First-principles data

Compound  System  Method  Remark  Base-10 logarithm of the equilibrium fractional coverage of the intact adsorbate at 250 °C, without reactions
bare Ru(0001) surface  RuO4 adsorbed on a full inhibitor layer of (dimethylamino)dimethyl(octyl)silane (bound by SiMe2(nOct)(NMe2) → SiC12H28N* + ½ H2; 1.9 per nm²), less one molecule per cell,, 10 Pa gas pressure, 1.57 nm² cell  transition-state theory on r2SCAN+rVV10  not checked against measurements; the reference layer relaxed to a lower form; with estimated vibrations  0.0